interstitial H near the pseudomorphic In0.5Ga0.5As/InP(001) interface, 3.1 Å into In0.5Ga0.5As from interface 1, charge +1 configuration bonded to 1 As, charge -1 configuration bonded to 1 Ga by HSE (remark: one site in one model; this method missed its lab check) -> A_iso(75As) of the atom with the highest spin population, q = 0 394.3 MHz